Simulation summary

orthorhombic CsNaO3Ti (space group Cmcm), calculated at 600 K | r2SCAN meta-GGA | lattice thermal conductivity (κl) along [100] 2.0 W m⁻¹ K⁻¹ | lattice thermal conductivity along the b axis 1.2 W m⁻¹ K⁻¹ | c-axis lattice thermal conductivity 4.1 W m⁻¹ K⁻¹